First-principles data

Formula; System; Theory; Shortest Rh–C bond distance to the departing ligand in the reactant [angstrom]; Longest Rh–C distance to the leaving group in the reactant [angstrom]; Total Mayer-Wiberg bond order to the leaving ligand; q_Bader(LG), reactant (LG = leaving group) [e]; D_e to unrelaxed fragments [kJ/mol]
gas-phase reaction RhCp(chd) → RhCp + chd; chd: 1,3-cyclohexadiene; PBE0-D3(BJ); 2.087; 2.123; 1.85; -0.21; 515
gas-phase reaction Rh(C5Me5)(cod) → Rh(cod) + C5Me5; cod: 1,5-cyclooctadiene; PBE0-D3(BJ); 2.198; 2.269; 1.05; -0.19; 419